Calculated properties

Q: What does r2SCAN+rVV10 give for the etch step (*O)3SiF + CHF3(g) → (*O)2SiF2 + *OCHF2 (CHF3 breaking the Si-O back bond) on a-SiO2 surface with OH coverage of 4.1 nm⁻² (Si site, starting coordination 1 F (1.58 Å) + 3 O (1.60, 1.61, 1.63 Å), rupture of the 1.63 Å bond, lateral cell area 1.45 nm²) (remark: one patch of a glass that a learned potential made; one site of one small amorphous model; the reference surface relaxed to a lower form; the surface is metastable, as it has a lower form; charges from the smooth valence density)?
A: The net charge of the gas-derived atoms from Bader analysis of the adsorbed product state is -0.25 e.